First-principles data

formula & space group & method & electronic density of states near the Fermi level (within about 0.4 eV) [states/eV per atom] \\
\hline
Ca4AgAu3Pb8 & I-42m & hybrid DFT (HSE06) & 0.395 \\